crystal & system & functional & remark & result \\
\hline
Al$_{2}$O$_{3}$/SiO$_{2}$ (IL)/Si(001) & O atom (bonded to 2 Si at 1.60 to 1.67 Å with an angle of 139°; 3.3 Å from the defect's centre; 0.8 Å into the amorphous SiO2 from the Si/SiO2 interface at the channel's lower face) at a Si dangling bond (backed by three Si) (charge -1; 0.3 Å into the Si from the Si/SiO2 interface at the channel's lower face) in a stack & HSE06 ΔSCF & atoms' shifts narrowly missed their lab check; one small model of the interface & O 1s BE shift vs. the mean BE inside defect-free a-SiO$_{2}$ on the channel's top surface -1.60 eV \\
O(ads) on Rh(111) with 1.9 C5H4Et(ads) per nm² already present & surface cell area 1.57 nm² & r²SCAN+rVV10//rev-vdW-DF2 & the same calculation in rev-vdW-DF2 missed its lab check on clean surfaces; the slab's lower magnetic state isn't used; the clean surface's cell may differ in width & adsorption energy difference from the bare surface (positive if weaker) 0.09 eV \\
Mo_6 cluster adsorbed on Ir(111) & most stable of the structures adsorbed flat & r²SCAN+rVV10 & - & minimum intra-cluster Mo-Mo bond length 2.57 angstrom; min. distance to a surface iridium atom 2.49 angstrom; Σq_Bader over the cluster atoms 2.78 e; μ$_{spin}$(cluster), Hirshfeld 0.0 μ_B; metal–support adhesion energy of the whole cluster, with the free cluster held in its adsorbed shape (positive if bound) 21.64 eV \\
CH$_{3}$-functionalized α-cristobalite SiO$_{2}$(101) with 4.9 Si–CH$_{3}$ sites/nm² & O atom (in O3; bonded to 2 O) of reacted O3 (turned into CH3O3 (with CH3 from the slab, on Si)), at a coverage of 0.61/nm² & HSE06 ΔSCF on r²SCAN+rVV10 geometries & its lab check passed, but had no case like this; other products may be lower; less sure, as electrons probably drifted into a level that the hole pulls down & O 1s XPS binding energy referred to the vacuum level of the surface before adsorption and calibrated to a single measured peak 540.16 eV; binding energy offset of the oxygen 1s photoemission peak from the substrate's own peak 3.41 eV \\